Simulation summary

With TASK, we obtain for a sheet of CuAlTe2 (Pm) (3 layers) an electron affinity χ of 2.54 eV. Calculations on Co3AgPd2Sb6 (R-3) with LDA yield a N(E) within ~0.4 eV of E_F of 0.666 states/eV per atom. Calculations on the (100) surface of Ti4NiBi2 (I4/mcm) (10.5 Å film) with r²SCAN yield a N(E) within ~0.2 eV of E_F of 1.042 states/eV per atom. Calculations on a Co-on-Cr substitution (CoCr) in scandium chromium carbide Sc₂CrC₂ (C2/m) (on 1 of 6 sublattice sites) with r2SCAN-L (remark: doubtful: it includes the strain energy of another functional's geometry) yield a ΔE_sub of -0.08 eV. Calculations on a Se-on-P substitution (SeP) (site 2 of 2) in strontium gold phosphide Sr₈AuP₅ (I-4) (on 1 of 10 sublattice sites) with PBEsol yield a total spin moment per cell of 1 μ_B and a largest local spin magnetic moment μ_spin of 0.080 μ_B. Calculations on a Ge-on-Si substitution (GeSi) in Sc₂SiS (Cmcm) (on 1 of 8 sublattice sites) with r2SCAN+SOC (remark: doubtful: it includes the strain energy of another functional's geometry) yield a ΔE_sub of 0.00 eV. With r2SCAN+rVV10, we obtain for the (10-10) facet of cobalt nickel germanide CoNiGe (P-62m) (d_slab = 11.4 Å) (remark: doubtful: it includes the strain energy of another functional's geometry) a surface energy per unit area of 1.73 J/m2. With r²SCAN, we obtain for the (11-20) facet of BaPtZn intermetallic (P-6m2) (d_slab = 13.2 Å) a mean nearest-neighbour distance of 2.763 Å, a height difference between the highest and lowest nuclei in the film of 11.08 Å and a minimum distance between any two atoms of 2.455 Å. With r²SCAN, we obtain for the (100) facet of Au₅Zn₂ intermetallic (C2/c) (d_slab = 12.7 Å) a computed energy gap of 0.00 eV. Calculations on the (11-20) surface of VB3 (R-3m) (4.4 Å film) with LDA yield a WF of 5.02 eV. With r²SCAN, we obtain for a Pb-on-Ta substitution (PbTa) in tantalum tungsten molybdenum silicide Ta₂WMo₂Si₃ (C2/c) (on 1 of 8 sublattice sites) a N(E) within ~0.4 eV of E_F of 0.505 states/eV per atom. Calculations on a Ge-on-In substitution (GeIn) (next to 3 Cu and 7 Ni) in Ni₅Cu₃In₄ intermetallic (P2/m) (on 1 of 8 sublattice sites) with r²SCAN yield a unit cell dimension a of 5.255 Å, a b of 4.172 Å, a c-axis lattice parameter of 7.501 Å, an average distance from the dopant site to its 10 nearest neighbors of 2.517 Å and a per-atom volume change ΔV/V_0 of -1.385 %.